First-principles data

## PtInGa (space group F-43m, no. 216), (110)-oriented surface, 10.9 Å film
revPBE results
density of states N(E) averaged over approximately E$_F$ ± 0.2 eV: 0.439 states/eV per atom

## TiGeSi (space group F222), (110) surface, 4.2 Å film
PBE results
remark: doubtful
density of states N(E) averaged over approximately E$_F$ ± 0.2 eV: 0.425 states/eV per atom

## Ra, thin (110)-oriented layer, about 11 Å thick, with Ba for the outermost Ra
rev-vdW-DF2 results
density of states N(E) averaged over approximately E$_F$ ± 0.2 eV: 1.188 states/eV per atom

## FePt$_2$Ni (space group P4/mmm, no. 123)
PBE results
density of states N(E) averaged over approximately E$_F$ ± 0.2 eV: 1.127 states/eV per atom
⟨v$_F$⟩: 3.357 10⁵ m/s
spin polarization around the Fermi energy: -45.37 %
max. atomic spin moment m$_s$: 2.959 μ_B

## NbAl (space group P-6m2, no. 187)
rSCAN results
density of states N(E) averaged over approximately E$_F$ ± 0.2 eV: 0.577 states/eV per atom
⟨v$_F$⟩: 5.292 10⁵ m/s

## WP2 (space group Cmc21), (010) surface, 16.7 Å film
PBEsol results
density of states N(E) averaged over approximately E$_F$ ± 0.2 eV: 0.323 states/eV per atom

## Ni$_3$Sn$_4$ (space group C2/m, no. 12), (001)-oriented surface, 10.2 Å film
PW91 results
density of states N(E) averaged over approximately E$_F$ ± 0.2 eV: 0.623 states/eV per atom

## rutile-type IrO$_2$, (100)-oriented surface, 11.3 Å film
LDA results
density of states N(E) averaged over approximately E$_F$ ± 0.2 eV: 0.807 states/eV per atom

## CaNi$_2$As$_2$ (space group I4/mmm, no. 139), (100)-oriented surface, 8.2 Å film
PW91 results
density of states N(E) averaged over approximately E$_F$ ± 0.2 eV: 0.602 states/eV per atom

## Fe$_4$Ni (space group C2/m, no. 12)
PBE results
density of states N(E) averaged over approximately E$_F$ ± 0.2 eV: 1.053 states/eV per atom
spin polarization around the Fermi energy: -24.12 %
max. atomic spin moment m$_s$: 2.450 μ_B

## ordered In$_{0.25}$Al$_{0.75}$ (space group P6$_3$/mmc, no. 194)
RPBE results
remark: doubtful
density of states N(E) averaged over approximately E$_F$ ± 0.2 eV: 0.382 states/eV per atom

## RuCS (space group Pmn2$_1$, no. 31), (100)-oriented surface, 4.3 Å film
PBE results
density of states N(E) averaged over approximately E$_F$ ± 0.2 eV: 0.483 states/eV per atom

## Pt2GeSi (space group P21/m), (010) surface, 5.5 Å film
RPBE results
density of states N(E) averaged over approximately E$_F$ ± 0.2 eV: 0.493 states/eV per atom

## MoGeSi (space group I4mm, no. 107), (110)-oriented surface, 11.6 Å film
PBEsol results
density of states N(E) averaged over approximately E$_F$ ± 0.2 eV: 0.552 states/eV per atom

## orthorhombic NiGe, (010)-oriented surface, 8.6 Å film
r2SCAN results
density of states N(E) averaged over approximately E$_F$ ± 0.2 eV: 0.478 states/eV per atom

## TiPdSi$_2$ (space group Pmc2$_1$, no. 26), (010)-oriented surface, 14.3 Å film
LDA results
density of states N(E) averaged over approximately E$_F$ ± 0.2 eV: 0.600 states/eV per atom

## Li2AgSn (space group Fm-3m), (110) surface, 4.5 Å film
PBE results
remark: doubtful
density of states N(E) averaged over approximately E$_F$ ± 0.2 eV: 0.415 states/eV per atom

## ordered Nb$_{0.5}$Ta$_{0.5}$ (space group Cmmm, no. 65), (100)-oriented surface, 9.8 Å film
PBE results
density of states N(E) averaged over approximately E$_F$ ± 0.2 eV: 0.893 states/eV per atom

## delafossite PtCoO$_2$, (11-20)-oriented surface, 5.6 Å film
PBEsol results
density of states N(E) averaged over approximately E$_F$ ± 0.2 eV: 0.647 states/eV per atom

## ordered Hf$_{0.2}$Ti$_{0.8}$N (space group Immm, no. 71)
PBE results
density of states N(E) averaged over approximately E$_F$ ± 0.2 eV: 0.399 states/eV per atom

## TiVSi$_4$ (space group Amm2, no. 38)
PBEsol results
density of states N(E) averaged over approximately E$_F$ ± 0.2 eV: 0.505 states/eV per atom

## PtCuAl$_3$ (space group P3m1, no. 156)
LDA results
density of states N(E) averaged over approximately E$_F$ ± 0.2 eV: 0.203 states/eV per atom

## 3R-NbS2 (space group R3m), sheet, 2 layers
PBEsol results
density of states N(E) averaged over approximately E$_F$ ± 0.2 eV: 0.839 states/eV per atom

## VWCo$_2$Si$_2$ (space group Pmc2$_1$, no. 26), (010)-oriented surface, 6.8 Å film
PBEsol results
density of states N(E) averaged over approximately E$_F$ ± 0.2 eV: 1.139 states/eV per atom